| compound | symmetry | system | theory | computed smallest direct gap [eV] | lab value |
|---|---|---|---|---|---|
| wurtzite magnesium telluride | No. 186 | under 1.5 GPa pressure | HSE06 | 3.327 | MgTe (β, wurtzite, P63mc) at ambient pressure: band gap = 3.49 eV (direct) |